Calculated properties

Crystal, Case, Theory, Remark, Result
amorphous In-Ga oxide (In:Ga = 1:5), "Ga atom (neighbours O at 1.78, 1.85 and 1.95 Å; H at 1.53 Å; nearest metal Ga at 3.17 Å; 1.53 Å from the defect) at an O vacancy holding two H (charge 0; as two H on metals; the missing O was bonded to 1 In and 2 Ga; nearest metals Ga at 1.6 Å, Ga at 2.1 Å, In at 2.4 Å, Ga at 3.2 Å and Ga at 3.6 Å)", HSE06 on r²SCAN geometries, "such values missed their lab check; a learned potential made the glass; the sign means little, as η is near 1", ⁷¹Ga NMR quadrupolar coupling parameter C_Q -28.3 MHz; EFG asymmetry parameter η 0.92
α-GaN, "substitutional Mn impurity at the Ga site neighboring Be in an interstitial position, charge +1, spin 5/2, about Cs symmetry, nucleus: Ga with 4 N at 1.91 to 1.96 Å, 3.18 Å from the atom with the most spin, mean of 2 alike", HSE, the isotropic part lacks core polarization, ⁶⁹Ga A-tensor eigenvalue of least magnitude 7.86 MHz; ⁶⁹Ga A-tensor eigenvalue of intermediate magnitude 8.44 MHz; largest-magnitude principal value of the ⁶⁹Ga hyperfine tensor 10.6 MHz
amorphous In2O3, hydroxyl's O at interstitial H (charge -1; with two electrons trapped on metals), LAK ΔSCF on r²SCAN geometries, "a learned potential made the glass; without the cell's charged background, about 0.2 eV higher per unit of positive charge; most sites may ionize in a larger cell; some sites aren't minima in HSE06; most sites include a lasting rearrangement of the glass; most sites are probably less stable than at charge +1", "site-averaged O 1s CLS (35 sites, site BE minus mean O BE in the defect-free film) 1.35 eV; O 1s BE shift vs. the defect-free film's O mean (lowest of 35 sites) 0.56 eV; O 1s core-level shift (CLS) from the mean O 1s BE of the defect-free film, maximum across 35 sites 2.09 eV; mean O 1s core-level binding-energy shift over the 4 sites bonded to 2 In (relative to the O mean in the defect-free film) 1.32 eV; mean O 1s core-level binding-energy shift over the 30 sites bonded to 3 In (relative to the O mean in the defect-free film) 1.36 eV"
amorphous In-Ga-O with In:Ga = 1:1, "O atom (bonded to 2 In and 2 Ga; 3.06 Å from the defect) at an O vacancy with one H 3.3 Å away (charge -1; as H on metal; the missing O was bonded to 1 In and 2 Ga; the metals nearest to the vacant site are In at 1.5 Å, Ga at 1.7 Å, Ga at 2.7 Å, Ga at 3.5 Å and In at 3.7 Å)", HSE06 on r²SCAN geometries, "such values missed their lab check; a learned potential made the glass; metals trap two of the electrons, and in HSE06 such forms are almost never as stable as charge +1", ¹⁷O quadrupolar coupling constant C_Q -2.57 MHz
"OH-bearing amorphous InGaZnO4, rearranged", "recoil ejection of In from the surface, kick along the outward normal to the In atom, which has 6 In-O bonds to the surface and lies 2.19 Å below the highest atom, 1.16 nm² cell at 0 K, one trajectory after a recoil of 10.3 eV, the departing fragment being the kicked atoms with any ligands that hung on them, less any that have broken away", r²SCAN molecular dynamics, "may be off, as the trajectory didn't conserve energy well; a learned potential made the glass", out-of-plane kinetic energy of the departing fragment at 13.3 fs 9.01 eV; out-of-plane kinetic energy of the departing fragment at 26.8 fs 7.05 eV; out-of-plane kinetic energy of the departing fragment at 41.8 fs 5.28 eV; out-of-plane kinetic energy of the departing fragment at 59.8 fs 3.50 eV; out-of-plane kinetic energy of the departing fragment at 83.8 fs 2.03 eV; out-of-plane kinetic energy of the departing fragment at 116.8 fs 0.81 eV
clean Si(111)-2×2 with adatoms, "reaction PH2C(CH3)3(g) → PHC(CH3)3* + H* (dissociative adsorption; PHC(CH3)3 goes to the Si rest atom and H to the Si adatom) at an adatom and the nearest rest atom (bare Si and bare Si), 1.54 nm² cell", r²SCAN+rVV10, -, "ZPE correction to the apparent activation barrier, measured from the separated reactants -0.07 eV; change in the product's energy relative to the separated reactants on including ZPE 0.01 eV"
amorphous In-Zn-O with In:Zn = 1:5, "O atom (bonded to 2 In and 3 Zn; 3.85 Å from the defect) at an O vacancy holding one H (charge +1; as H on metal; the missing O was bonded to 2 In and 2 Zn; nearest metals Zn at 1.9 Å, In at 2.2 Å, In at 2.4 Å, Zn at 2.7 Å and Zn at 3.6 Å)", LAK on r²SCAN geometries, such values missed their lab check; a learned potential made the glass, ¹⁷O quadrupolar coupling constant C_Q -1.01 MHz
otherwise H-covered Ge(001)-2×1, "band of the antisymmetric deformation of GeH3 bonded to Ge (4 modes per cell) at the reacting site after the step Ge2H6(g) → GeH3* + GeH3* (at the two atoms of one dimer (bare Ge and bare Ge)), 2.6 nm² cell", GGA-PBEsol, not checked against measurements; the product may have lower forms, IR intensity per cell with the field normal to the surface 2.1 km/mol